## B-Ta2O5 in C2/c, interstitial Fe
HSE06 results
remark: a lower state may be missing; this method missed its lab check on levels
zero-phonon transition energy for hole capture by the q = +2 defect: 2.59 eV
lattice reorganization energy λ (h⁺ capture, initial q = +2): 1.22 eV
average phonon energy for hole capture in charge state +2: 66 meV
Huang–Rhys factor S (lower bound, hole capture, q = +2): 18.6
classical barrier ΔEb for non-radiative hole capture in the +2 charge state: 0.38 eV
peak photon energy emitted if hole capture by the +2 charge state is radiative: 1.37 eV

## YAG (YAG), point defect In_Y
DD-RSH-CAM results
remark: a charge may not be stable
zero-phonon line energy E_ZPL for capture of an electron by the defect with charge +1: 6.33 eV
dFC (electron capture, initial charge state +1): 1.65 eV
mean phonon energy ħω for electron capture at q = +1: 68 meV
Huang–Rhys factor (lower bound) for electron capture in the +1 charge state: 24.5
classical barrier for nonradiative electron capture in the +1 charge state: 3.31 eV
luminescence peak if a centre of charge +1 captures an electron radiatively: 4.68 eV

## 2H-tungsten disulfide in P6₃/mmc, no. 194, point defect Ti_W
r²SCAN+rVV10 with HSE06 band edges results
remark: this method missed its lab check on levels
zero-phonon transition energy for hole capture by the q = -2 defect: 0.85 eV
lattice reorganization energy λ (h⁺ capture, initial q = -2): 0.01 eV
full width at half maximum of the emission band at 300 K for hole capture at charge -2: 0.06 eV

## zinc oxide, point defect Nᵢ
r²SCAN with HSE06 band edges results
remark: a lower state may be missing
zero-phonon transition energy for hole capture by the q = 0 defect: 1.96 eV
lattice reorganization energy λ (h⁺ capture, initial q = 0): 0.84 eV
average phonon energy for hole capture in charge state 0: 82 meV
Huang–Rhys factor S (lower bound, hole capture, q = 0): 10.2
classical barrier ΔEb for non-radiative hole capture in the 0 charge state: 0.38 eV
full width at half maximum of the emission band at 300 K for hole capture at charge 0: 0.64 eV

## monoclinic HfO2 in P21/c, interstitial Mn
DD-RSH-CAM results
remark: a lower state may be missing; this method missed its lab check on levels
zero-phonon line energy E_ZPL for capture of an electron by the defect with charge +3: 3.51 eV
dFC (electron capture, initial charge state +3): 1.20 eV
mean phonon energy ħω for electron capture at q = +3: 65 meV
Huang–Rhys factor (lower bound) for electron capture in the +3 charge state: 18.5
classical barrier for nonradiative electron capture in the +3 charge state: 1.11 eV
luminescence peak if a centre of charge +3 captures an electron radiatively: 2.31 eV

## aluminum nitride, point defect Y_Al
DD-RSH-CAM results
zero-phonon line energy E_ZPL for capture of an electron by the defect with charge +1: 5.64 eV
dFC (electron capture, initial charge state +1): 0.84 eV
mean phonon energy ħω for electron capture at q = +1: 74 meV
Huang–Rhys factor (lower bound) for electron capture in the +1 charge state: 11.4
classical barrier for nonradiative electron capture in the +1 charge state: 6.83 eV
luminescence peak if a centre of charge +1 captures an electron radiatively: 4.80 eV

## GaAl7N8 in Cm, W on Ga's site, an ordered alloy
DD-RSH-CAM results
zero-phonon line energy E_ZPL for capture of an electron by the defect with charge +2: 3.36 eV
dFC (electron capture, initial charge state +2): 0.81 eV
mean phonon energy ħω for electron capture at q = +2: 97 meV
Huang–Rhys factor (lower bound) for electron capture in the +2 charge state: 8.4
classical barrier for nonradiative electron capture in the +2 charge state: 1.99 eV
luminescence peak if a centre of charge +2 captures an electron radiatively: 2.55 eV

## HZO in P2₁, no. 4, point defect Ta_Zr, ordered alloy
r²SCAN with HSE06 band edges results
remark: this method missed its lab check on levels
zero-phonon transition energy for hole capture by the q = 0 defect: 4.62 eV
lattice reorganization energy λ (h⁺ capture, initial q = 0): 0.84 eV
average phonon energy for hole capture in charge state 0: 77 meV
Huang–Rhys factor S (lower bound, hole capture, q = 0): 11.0
classical barrier ΔEb for non-radiative hole capture in the 0 charge state: 4.23 eV
full width at half maximum of the emission band at 300 K for hole capture at charge 0: 0.63 eV

## cubic boron arsenide, point defect La_B
DD-RSH-CAM results
remark: not converged with the cell's size
zero-phonon line energy E_ZPL for capture of an electron by the defect with charge +1: 1.45 eV
dFC (electron capture, initial charge state +1): 0.16 eV
mean phonon energy ħω for electron capture at q = +1: 37 meV
Huang–Rhys factor (lower bound) for electron capture in the +1 charge state: 4.4
classical barrier for nonradiative electron capture in the +1 charge state: 2.53 eV
luminescence peak if a centre of charge +1 captures an electron radiatively: 1.28 eV

## zinc-blende GaAs in F-43m, interstitial Mo
r²SCAN with HSE06 band edges results
remark: a lower state may be missing
zero-phonon transition energy for hole capture by the q = 0 defect: 0.76 eV
lattice reorganization energy λ (h⁺ capture, initial q = 0): 0.17 eV
average phonon energy for hole capture in charge state 0: 21 meV
Huang–Rhys factor S (lower bound, hole capture, q = 0): 8.2
classical barrier ΔEb for non-radiative hole capture in the 0 charge state: 0.51 eV
full width at half maximum of the emission band at 300 K for hole capture at charge 0: 0.23 eV

## β-silicon nitride, point defect Ti_Si
HSE06 results
remark: this method missed its lab check on levels
zero-phonon transition energy for hole capture by the q = -1 defect: 3.58 eV
lattice reorganization energy λ (h⁺ capture, initial q = -1): 0.76 eV
average phonon energy for hole capture in charge state -1: 108 meV
Huang–Rhys factor S (lower bound, hole capture, q = -1): 7.0
classical barrier ΔEb for non-radiative hole capture in the -1 charge state: 2.63 eV
peak photon energy emitted if hole capture by the -1 charge state is radiative: 2.82 eV

## disilicon dinitride oxide in Cmc2₁, no. 36, point defect Znᵢ
r²SCAN with HSE06 band edges results
remark: a lower state may be missing
zero-phonon transition energy for hole capture by the q = 0 defect: 3.49 eV
lattice reorganization energy λ (h⁺ capture, initial q = 0): 1.04 eV
average phonon energy for hole capture in charge state 0: 63 meV
Huang–Rhys factor S (lower bound, hole capture, q = 0): 16.4
classical barrier ΔEb for non-radiative hole capture in the 0 charge state: 1.43 eV
full width at half maximum of the emission band at 300 K for hole capture at charge 0: 0.66 eV